Calculated properties

- Y2SnSi2 (P4/mbm): DFT (r2SCAN) mean atoms-in-molecules (AIM) basin volume for Y 16.4 Å3, mean atoms-in-molecules (AIM) basin volume for Sn 29.1 Å3, mean atoms-in-molecules (AIM) basin volume for Si 24.8 Å3
- Mg<sub>4</sub>AuGe (P4/mmm): DFT (r2SCAN) unscreened Drude plasma frequency ħω_p 5.14 eV, lowest plasmon frequency 11.21 eV, −ε′/ε″ (633 nm) 0.31, solar absorptance α<sub>s</sub> (opaque) 40 %, visible transmittance T<sub>vis</sub> at a film thickness of 10 nm 42 %, energy width ΔE of the hyperbolic window 0.00 eV
- Na<sub>3</sub>NpCl<sub>6</sub> (R-3): r²SCAN+U calculated smallest direct gap 2.85 eV, calculated E<sub>g</sub> (with SOC) 2.82 eV
- BiMnFeAmO<sub>6</sub> (P2<sub>1</sub>): hybrid DFT (HSE06) calculated smallest direct gap 2.17 eV
- YRuRhB2 (I-4m2): DFT (r2SCAN) real part ε<sub>1</sub> of the complex permittivity for 633 nm light 4.3, imaginary part of the dielectric function at 633 nm 13
- HfCuSn (P6<sub>3</sub>mc): DFT (r2SCAN) mean atoms-in-molecules (AIM) basin volume for Hf 15.9 Å3, mean atoms-in-molecules (AIM) basin volume for Cu 15.6 Å3, mean atoms-in-molecules (AIM) basin volume for Sn 23.5 Å3
- Ta2Fe3Ir (P63/mmc): DFT (r2SCAN) mean interband ε″ (800–2500 nm) 64
- URb2F8 (Imm2): hybrid DFT (HSE06) calculated electronic band gap 4.64 eV
- PdCrIrO<sub>6</sub> (P-31c): DFT (r2SCAN) EFG V<sub>zz</sub> (Cr) 0.47 ×10²¹ V/m², asymmetry parameter η of the Cr EFG tensor 0.00, magnitude of the Cr quadrupole coupling constant 1.70 MHz, highest zero-field quadrupole resonance frequency of the Cr nuclei 0.848 MHz, EFG V<sub>zz</sub> (O) 9.28 ×10²¹ V/m², asymmetry parameter η of the O EFG tensor 0.92
- Cu<sub>4</sub>Ga<sub>3</sub>AlSe<sub>8</sub> (P1): DFT (r2SCAN) K<sub>0</sub> 70 GPa
- Ag<sub>8</sub>MnSe<sub>6</sub> (Pmn2<sub>1</sub>): DFT (r2SCAN) calculated electronic band gap 0.00 eV
- Mg<sub>3</sub>Rh<sub>2</sub>Si (Fd-3m): DFT (r2SCAN) unscreened Drude plasma frequency ħω_p 2.63 eV, lowest plasmon frequency 16.65 eV, solar absorptance α<sub>s</sub> (opaque) 43 %, visible transmittance T<sub>vis</sub> at a film thickness of 10 nm 23 %, mean interband ε″ (800–2500 nm) 31
- AgSeF<sub>5</sub> (Pnma): r²SCAN+rVV10 energy above the ground-state hull 0.0 meV per atom, E<sub>coh</sub> per atom 3.13 eV atom⁻¹, crystal density 4.96 g/cc
- YMgIr (Pnma), recoil-free γ-ray resonance absorption by iridium-193: DFT (r2SCAN) isomer shift at Ir nuclei with respect to a metallic Ir absorber 2.07 mm/s
- CuInF6 (R-3): DFT (r2SCAN) EFG V<sub>zz</sub> (Cu) 0.084 ×10²¹ V/m², asymmetry parameter η of the Cu EFG tensor 0.00, magnitude of the Cu quadrupole coupling constant 0.445 MHz, highest zero-field quadrupole resonance frequency of the Cu nuclei 0.223 MHz, EFG V<sub>zz</sub> (In) -0.91 ×10²¹ V/m², asymmetry parameter η of the In EFG tensor 0.00
- NiCuGa4 (I4/mcm): DFT (r2SCAN) L* 80, CIELAB a* (+ red, − green) 3, CIELAB yellow-blue coordinate b* -4, C* (CIELAB color) 5
- Na<sub>2</sub>MgHfSe<sub>4</sub> (P2/m): DFT (r2SCAN) atomic volume 22.9 Å^3/atom
- NiRh<sub>4</sub>Pt<sub>5</sub> (Pmmm): DFT (r2SCAN) N(E<sub>F</sub>) with SOC 1.41 per eV per atom, spin-orbit-corrected cohesive energy E<sub>coh</sub> 5.17 eV atom⁻¹
- Zr<sub>4</sub>NiPt (I422): DFT (r2SCAN) real part ε<sub>1</sub> of the complex permittivity for 633 nm light -7.3, imaginary part of the dielectric function at 633 nm 23
- HfTiNbRh (P4mm): DFT (r2SCAN) N(E<sub>F</sub>) with SOC 1.06 per eV per atom, spin-orbit-corrected cohesive energy E<sub>coh</sub> 6.01 eV atom⁻¹
- Y<sub>2</sub>Mg<sub>3</sub>Ni<sub>2</sub> (Cmmm): DFT (r2SCAN) unscreened Drude plasma frequency ħω_p 4.38 eV, smallest eigenvalue of the unscreened plasma frequency tensor 3.81 eV, lowest plasmon frequency 11.68 eV, −ε′/ε″ (633 nm) 0.60, solar absorptance α<sub>s</sub> (opaque) 32 %, visible transmittance T<sub>vis</sub> at a film thickness of 10 nm 26 %
- VFeRh<sub>2</sub> (I4/mmm): DFT (r2SCAN) unscreened Drude plasma frequency ħω_p 4.90 eV, smallest eigenvalue of the unscreened plasma frequency tensor 4.82 eV, lowest plasmon frequency 10.54 eV, −ε′/ε″ (633 nm) 0.02, solar absorptance α<sub>s</sub> (opaque) 34 %, visible transmittance T<sub>vis</sub> at a film thickness of 10 nm 10 %
- Ag2HgO4 (I41/a): r²SCAN+SOC valence-band spin splitting 0.00 meV, k-linear spin-splitting coefficient of the valence band 0.00 eV Å, conduction-band spin splitting 0.00 meV, k-linear conduction-band spin-splitting coefficient 0.00 eV Å
- Sr<sub>3</sub>InP<sub>3</sub> (Pnma): r²SCAN+rVV10 rate of change of the band gap with pressure -28.8 meV/GPa, calculated derivative of the band gap with respect to ln V 1.29 eV, calculated a<sub>V</sub> (lowest direct gap) 1.29 eV, inverse volume compressibility 44.8 GPa
- ZnMn<sub>2</sub>(PO<sub>4</sub>)<sub>2</sub> (C2/c): hybrid DFT (HSE06) calculated smallest direct gap 4.27 eV
- TaCuSi (Imma): DFT (r2SCAN) atomic volume 13.3 Å^3/atom
- NpSi (Cmcm): DFT (r2SCAN) C<sub>44</sub> 66.6 GPa, C<sub>55</sub> 82.6 GPa, C<sub>66</sub> 39.8 GPa
- Ti2CrAg (P4/mmm): DFT (r2SCAN) Im ε<sub>inter</sub> at ħω = 3 eV 16, Im ε<sub>inter</sub> at ħω = 5 eV 6.3
- InSb2Te (C2/m), 121Sb Mössbauer spectrum: r²SCAN+rVV10 Sb Mössbauer shift δ (w.r.t. InSb) -2.27 mm/s, Sb quadrupole interaction eQV_zz 2.19 mm/s, EFG V<sub>zz</sub> (Sb) -5.01 ×10²¹ V/m², asymmetry parameter η of the Sb EFG tensor 0.96
- Rb<sub>3</sub>Nb<sub>2</sub>AsSe<sub>11</sub> (Cc): r²SCAN+rVV10 VB1–VB2 splitting 0.00 eV
- ZrIr<sub>4</sub>Zn<sub>2</sub>Ge (P4/mmm): DFT (r2SCAN) Im ε<sub>inter</sub> at ħω = 0.5 eV 44, Im ε<sub>inter</sub> at ħω = 0.75 eV 58, Im ε<sub>inter</sub> at ħω = 1 eV 33, Im ε<sub>inter</sub> at ħω = 1.25 eV 25, Im ε<sub>inter</sub> at ħω = 1.5 eV 25, Im ε<sub>inter</sub> at ħω = 2 eV 17
- CoPd<sub>2</sub> (I4/mmm): DFT (r2SCAN) magnitude of the Pd quadrupole coupling constant 44.6 MHz, highest zero-field quadrupole resonance frequency of the Pd nuclei 13.4 MHz